Simulation summary

## Y4CS3 in I4/mmm, (100) surface, 8.1 Å film
GGA-PBEsol results
remark: doubtful
density of states within about 0.2 eV of the Fermi energy: 0.240 states/eV per atom

## Sr$_{2}$PdAg(0 1 0) slab in P2$_{1}$/m, No. 11, 4.6 Å film
TASK results
remark: doubtful
density of states within about 0.2 eV of the Fermi energy: 0.605 states/eV per atom

## Zr$_{3}$Ti$_{3}$GaSb$_{2}$ in P-62m, No. 189
GGA-PBEsol results
formation energy from the elements: -0.69 eV/atom

## YTl$_{2}$BiS$_{4}$ in P2/m, No. 10, neutral Bi-on-Tl antisite defect ($\mathrm{Bi_{Tl}}$) (site 1 of 2), 32-atom cell, from the pure elements
r2SCAN+rVV10 results
defect formation enthalpy ΔH$_{f}$: 2.05 eV

## KFeMo$_{2}$O$_{8}$(10-10) slab in P-3m1, No. 164, 4.9 Å film
PBEsol+DMFT results
maximum dynamically screened moment of a d shell in the paramagnetic state: 3.322 μB
largest instantaneous d-shell moment m$_{inst}$: 3.515 μB

## Ba4C4BrCl in C2
vdW-DF-cx results
remark: doubtful: the average over energy may be far from the value at the Fermi level itself, and can even change the other way
density of states within about 0.4 eV of the Fermi energy: 0.355 states/eV per atom

## La$_{2}$PdNiSb$_{2}$ in P-6m2, No. 187
HSE results
density of states within about 0.2 eV of the Fermi energy: 0.279 states/eV per atom

## SrAuSn$_{2}$(0 0 1) slab in Cmcm, No. 63, 7.0 Å film
r²SCAN results
remark: doubtful
density of states within about 0.2 eV of the Fermi energy: 0.550 states/eV per atom

## sodalite-type tetracalcium trialuminate, Y atom occupying a Ca lattice site ($\mathrm{Y_{Ca}}$), 1 in 8
r²SCAN results
remark: doubtful
net spin magnetisation per cell: 0.382 μB
largest local magnetic moment (spin contribution): 0.004 μB

## LaHfNbN$_{3}$(1 0 0) slab in P2$_{1}$/m, No. 11, 16.7 Å film
r²SCAN results
electron work function: 3.00 eV

## Ta$_{2}$Ru$_{3}$IrAl$_{2}$(1 1 0) slab in P4mm, No. 99, 10.8 Å film
r2SCAN+SOC results
density of states within about 0.2 eV of the Fermi energy: 0.319 states/eV per atom

## La$_{2}$RhAs$_{2}$(11-20) slab in P6$_{3}$/mmc, No. 194, 6.4 Å film
rev-vdW-DF2 results
remark: doubtful: it includes the strain energy of another functional's geometry
γ$_{surf}$: 1.34 J/m^2

## ZrAuGa, slab model of the (110) surface, about 13 Å thick, with In for the outermost Ga
HSE12+SOC results
calculated bandgap energy: 0.00 eV

## Mg$_{5}$Au$_{4}$Ge in P4/mmm, No. 123, neutral Mg vacancy ($\mathrm{V_{Mg}}$) (site 3 of 3), 40-atom cell, from the pure elements
PET-OMat-S (machine-learned potential) results
defect formation enthalpy ΔH$_{f}$: 1.32 eV

## ZrSnTe$_{10}$ in Amm2, No. 38
BEEF-vdW results
remark: doubtful: it includes the strain energy of another functional's geometry
E$_{mix}$ (ref. ZrTe$_{5}$ and SnTe$_{5}$, both Cmcm): 8.394 meV per atom

## Bi2In2Sb2Te9 in Cm, sheet, 2 layers
rVV10 results
remark: doubtful: the gap is so narrow that the bands may be crossed or inverted
calculated bandgap energy: 0.08 eV